DFT results

According to r2SCAN meta-GGA, Cs2GeF2Cl4 (I4/mmm, tetragonal) has a mean clamped-ion dielectric constant of 2.446, a static refractive index n(0) averaged over directions of 1.564 and a birefringence Δn (n_e − n_o) of -0.058.